Calculated properties

Compound	Case	Functional	Remark	Arrhenius activation energy for molecular desorption (250 °C) [eV]	log10 of the rate constant for non-dissociative desorption in s⁻¹ at 150 °C	log10 of the rate constant for non-dissociative desorption in s⁻¹ at 250 °C	log10 of the rate constant for non-dissociative desorption in s⁻¹ at 350 °C
amorphous SiO$_2$ with 4.1 OH/nm²	(2,4-dimethylpentadienyl)(ethylcyclopentadienyl)ruthenium adsorbed on a full inhibitor layer of bis(dimethylamino)dimethylsilane (bound by SiMe2(NMe2)2 + H* → SiC4H12N* + C2H7N; 2.1 per nm²), simulation cell cross-section 1.45 nm²	transition-state theory on HSE06-D3(BJ)//r²SCAN+rVV10	not checked against measurements; one patch of a glass that a learned potential made; the slab has a lower form; with estimated vibrations	0.75	9.9	11.6	12.8